{"formula": "diamond cubic elemental silicon", "case": "F–Pt complex (F_i–Pt_Si), charge 0, spin 1/2, about Cs symmetry, nucleus: Si with 1 F at 1.85 Å, 1 Pt at 2.25 Å and 2 Si at 2.34 Å, 2.25 Å from the atom with the most spin", "xc": "HSE06", "remark": "sensitive to the k-mesh; the isotropic part lacks core polarization", "²⁹Si HFC Axx (principal value of smallest magnitude) [MHz]": 18.8, "²⁹Si hyperfine parameter A2 (principal values ordered by magnitude) [MHz]": 22.0, "²⁹Si A-tensor eigenvalue of greatest magnitude [MHz]": 23.0}